First-principles data

When a stack of orthorhombic Hf0.5Zr0.5O2 between W(001) electrodes is calculated with r2SCAN meta-GGA (remark: one small model of the interface), the net electron gain of the electrode per interface area, Bader partitioning is -1.98 per nm².